Calculated properties

At the HSE level, N on O's site in Cu2GaAlO4 in P-3m1 (site 2d at 1/3 2/3 0.09) (remark: further charges may be stable) shows a charge-state transition level (0/-) referenced to the VBM of 0.65 eV and a charge-state transition level (0/-) under the CBM of 2.24 eV.
According to HSE, oxygen substituting for nitrogen in γ-Si3N4 in Fd-3m has a charge-state transition level (+/-) referenced to the VBM of 4.36 eV and a charge-state transition level (+/-) under the CBM of 0.40 eV.
According to r2SCAN+rVV10 with HSE06 band edges, the tin self-interstitial in orthorhombic SnSe in Pnma (remark: further charges may be stable) has a charge-state transition level (4+/3+) referenced to the VBM of 0.07 eV, a charge-state transition level (4+/3+) under the CBM of 0.97 eV, a charge-state transition level (3+/2+) referenced to the VBM of 0.18 eV, a charge-state transition level (3+/2+) under the CBM of 0.87 eV, a charge-state transition level (2+/0) referenced to the VBM of 0.59 eV and a charge-state transition level (2+/0) under the CBM of 0.45 eV.
According to r2SCAN+rVV10 with HSE06 band edges, an arsenic monovacancy in BiAsSe3 in R3m (remark: further charges may be stable) has a charge-state transition level (+/3-) referenced to the VBM of 0.28 eV and a charge-state transition level (+/3-) under the CBM of 0.49 eV.